DFT results

crystal, space group, method, ΔEf [eV/atom]
intermetallic CdAu5Al, #123, PBEsol, -0.22
Ge4TeSeS4, #1, PBEsol, -0.16
SrCu2S2 (strontium copper sulfide), #139, r²SCAN, -1.07
Sr4Sb2O, #107, PBEsol, -1.62